Calculated properties

tetragonal CuHg2AlS4 (space group I-4, tetragonal) by B3PW91 => calculated smallest direct gap 1.643 eV